crystal, space group, case, method, remark, result
lone copper adatom on a pseudomorphic Pt monolayer film on W(110), -, -, r²SCAN+rVV10, this method missed its lab check on metal adatoms; the added element's arrangement is assumed, energy change on adsorbing an isolated atom on the surface (negative if bound) -3.435 eV
SiH3OC(CH3)(CHC(CH3)(O)) adsorbed on Cu(111), -, -, r²SCAN+rVV10//rev-vdW-DF2, "the same calculation in rev-vdW-DF2 missed its lab check; a lower, chelated state may have been missed; some starts fell apart, so it may be short-lived", "energy of adsorption (negative = exothermic) -1.25 eV; formation energy referenced to gas-phase CH4, H2O, SiH4 and H2 4.58 eV"
MeSH adsorbed on α-quartz SiO2(0001) with 9.7 geminal silanols per nm², -, molecularly adsorbed at 0.70 per nm², rev-vdW-DF2//r²SCAN+rVV10, the same calculation in r2SCAN+rVV10 missed its lab check, "adsorption energy, defined as E(adsorbate/surface) − E(surface) − E(free adsorbate) -0.35 eV"
4H-SiC, P63mc, "P on C's site next to a vacancy of C, 4H polytype, charge +2, spin 1/2, on the quasi-cubic site of C and the quasi-cubic site of C, about C1 symmetry, nucleus: Si with 3 C at 1.84 to 1.88 Å, 3.23 Å from the atom with the most spin", DD-PBE0 on HSE06 geometries, the isotropic part lacks core polarization, ²⁹Si isotropic hf coupling (A_xx + A_yy + A_zz)/3 -87.5 MHz; anisotropic HF interaction constant b for ²⁹Si (defined by A∥ = a + 2b) -19.7 MHz
outward diffusive transport of N at the mixed Al–Ni termination of NiAl(110), -, "1.4 N nm⁻², initial state: lowest-energy site 2.15–4.3 Å deep, final state: lowest-energy site ≤ 2.15 Å deep", RPBE + harmonic transition-state theory on rescaled rev-vdW-DF2 geometries and vibrations, not checked against measurements, lg(k/s⁻¹) at 200 °C 9.1; lg(k/s⁻¹) at 300 °C 9.8; lg(k/s⁻¹) at 400 °C 10.2
elementary step *SiClF → *SiF + *Cl on the Ni/Si-terminated (010) facet of NiSi in the cell setting with b < a < c, -, -, r²SCAN+rVV10//rev-vdW-DF2, not checked against measurements, "energy change of the surface reaction, each species adsorbed on its own -0.27 eV"
electron-induced dipolar dissociation of gaseous CF3CF2CH3 into H⁻ and rearranged CF3CF2CH2⁺, -, "parent molecule: 1,1,1,2,2-pentafluoropropane", B2GP-PLYP-D3(BJ)//ωB97X-D3(BJ), not checked against measurements, 0 K thermochemical threshold energy 12.03 eV
β-Ga2O3, -, "Cu-for-Ga substitution (Cu(Ga)), charge +1, spin 3/2, on the Ga site with 6 O at a mean 2.00 Å, about Cs symmetry, nucleus: O with 3 Ga at 1.88 to 2.10 Å and 1 Cu at 1.94 Å, 1.94 Å from the atom with the most spin", PBEsol on HSE06 geometries, not a gapped ground state in this method, ¹⁷O Fermi contact term -15.1 MHz; b(¹⁷O) in A∥ = a + 2b -11.0 MHz; eQV_zz/h at the ¹⁷O nucleus 2.72 MHz; N↑ − N↓ in the atom's Voronoi cell 0.199 electrons